Computed values

crystal & case & method & remark & core-level Hf 4f7/2 binding energy (from the vacuum level of the adsorbate-free surface, calibrated to one measured line) [eV] \\
\hline
bare ($\bar{1}$11) surface of monoclinic HfO$_{2}$ & surface Hf atom (bonded to 6 O, and to O of the adsorbate; 1.4 Å below the adsorbate-free surface's top heavy atom; one of 2 alike) beside the adsorbed product of the step CCTBA → CO* + C11H10Co2O5* (CCTBA dissociates at its Co-C bond), surface coverage 0.76 nm⁻² & HSE06 ΔSCF on r2SCAN+rVV10 geometries & its lab check passed, but had no case like this; its calibration, in a metal, may not carry over; the product may have lower forms; less sure for a transition metal in a compound & 21.70 \\